Calculated properties

| Crystal | Case | Method | Remark | Minimum bond length from adsorbed-species oxygen to surface molybdenum [Å] | C-H bond length of the adsorbed species [Å] | d(C–C) in the adsorbate [Å] | C-O bond length of the adsorbed species [Å] | O-H bond length of the adsorbed species [Å] |
|---|---|---|---|---|---|---|---|---|
| CH3CH2OH* on Br-precovered Mo(110), 5.3 Br nm⁻² | supercell area of 1.12 nm² | rev-vdW-DF2 | the layer rearranges into a higher form than its reference, and a lower one may exist | 2.22 | 1.10 | 1.51 | 1.46 | 0.98 |